{"formula": "Sr2FeSbO6", "sg": "C2/m", "xc": "HSE06 hybrid DFT", "computed energy band gap [eV]": 3.55}
{"formula": "NaAlP2S6", "sg": "Fdd2", "xc": "r2SCAN meta-GGA", "computed energy band gap [eV]": 3.06}